clean Ru(0001) vs. amorphous SiO<sub>2</sub> with 4.1 OH/nm², initial uptake of triethylaluminium after the inhibitor (dimethylamino)trimethylsilane (100 Pa; a full layer wherever it stays), under 10 Pa of precursor; transition-state theory on optB88-vdW//r2SCAN+rVV10 (no better than guessing on published processes) (remark: r2SCAN+rVV10 missed its lab check on sticking probabilities; first steps on ideal surfaces, not a film's selectivity; one patch of a glass that a learned potential made; the limits are for a further step that takes 1 s or no time; the slab has a lower form; this approach missed its lab check on selectivity; uptake on Ru(0001) is rough; uptake on SiO2 may be too high); lower limit of log10 of the uptake rate on Ru(0001) over that on SiO2 (250 °C) 8.1; upper limit of log10 of the uptake rate on Ru(0001) over that on SiO2 (250 °C) 10.8